Simulation summary

TS3 (SiH2(OH)-Ge(SiH3)3 + HF, Si–Ge cleavage path, SiGe cluster model, aq.), 3 further explicit waters, etchant at 1 mol/L, associative path; at this point: H transfer by B3LYP-D4/C-PCM -> distance between the central Si and the leaving Ge 4.613 Å, abs(ν_imag) 1115 1/cm
rearranged form of amorphous InGaZnO4 with OH, after replacing 3.4 OH per nm² by Cl, removal of one surface atom as GaCl3(g), 1.16 nm² cell by HSE06//r²SCAN+rVV10 (remark: not checked against measurements; a rebuilt layer, which a real surface needn't reach; an upper bound; one patch of a glass that a learned potential made) -> minimum removal energy over the sites sampled, any ligands coming from the surface 4.81 eV
AlCl* dissociation to Al* and Cl* on the Co(0001) surface by rev-vdW-DF2 (remark: this method puts whole depositions too far uphill) -> energy of reaction with all species adsorbed separately 0.43 eV
tetragonal GeO2, V_Ge defect, most stable geometry for each charge state by DD-r²SCAN (remark: the same atoms are lower as another defect; a doubtful state; the supercell may bias an open shell's anisotropy; not checked against measurements) -> lowest principal value of the force dipole tensor at defect charge q = 0 (positive when it dilates the crystal) 6.3 eV, second-largest principal component of the elastic dipole tensor for charge state 0 (positive if the defect expands the lattice) 7.6 eV, maximum eigenvalue of the elastic dipole tensor P_ij for q = 0 (positive = expansive) 27.8 eV